MACE-MPA-0 (machine-learned potential) run on NbCrCN [P3m1] finished: formation enthalpy = -0.4 eV/atom
MACE-MPA-0 (machine-learned potential) run on CoAgAl2 [P4/mmm] (remark: not the ground state) finished: atomic volume = 14 Å^3/atom
LDA run on PbSrZr2O6 [Fm-3m] finished: atomic volume = 14 Å^3/atom
PBE run on α-CsCl, -0.75% biaxial strain parallel to (110) finished: theoretical E_gap = 5.0 eV; vs lab value: unstrained CsCl (CsCl type, Pm-3m): band gap = 8.3 eV (mostly low-temperature values)
LDA run on TiTaRu2 [Fm-3m] finished: softest optical mode frequency at q = 0 (negative if unstable) = 168.8 cm^-1
PBEsol run on Cu3Mn [Pmmm] finished: atomic volume = 12 Å^3/atom
SCAN run on TaNbWC3 [P3m1] (remark: doubtful: it includes the strain energy of another functional's geometry) finished: formation enthalpy = -0.3 eV/atom
PBE run on Heusler Ni2MnSb finished: formation enthalpy = -0.1 eV/atom
BLYP run on LaBiRu2O6 [R3] finished: magnetic moment = 0.2 μB/atom
r2SCAN+D3(BJ) run on Sc2InGaO6 [R3] finished: low-frequency dielectric constant = 16
MS2 run on Sn2GeGa [Cm] finished: theoretical E_gap = 0.0 eV
PBE run on ZnHgSeTe [R3m] finished: atomic volume = 30 Å^3/atom